Simulation summary

## In2S [Cmcm]
MS-PBEl results
calculated bandgap energy: 0.00 eV

## GaAlIn2Zr4 [#65], 1:1 superlattice
HSE results
calculated bandgap energy: 0.00 eV

## CrCuTe2 [#166]
GGA-PBEsol results
calculated bandgap energy: 0.00 eV

## AlRbAs [#12]
HSE results
As–neighbour distance averaged over the 3 closest atoms: 2.551 Å